formula, case, functional, remark, initial-state In 1s binding energy relative to the average for indium in the defect-free film [eV], "In 1s binding energy shift without final-state effects, relative to the same atom in the absence of the defect [eV]"
glassy InGaZnO₄, "In atom (bonded to 6 O; 3.96 Å from the defect) at interstitial H (charge -1; as a hydroxyl; nearest metals Ga at 2.3 Å, In at 2.8 Å, In at 2.9 Å, In at 3.2 Å and In at 3.3 Å)", r²SCAN, "not checked against measurements; a learned potential made the glass; it may ionize in a larger cell; metals trap two of the electrons, and in HSE06 such forms are almost never as stable as charge +1; without the cell's charged background, about 0.2 eV higher per unit of positive charge; with the core hole its sign may differ", 0.24, 0.01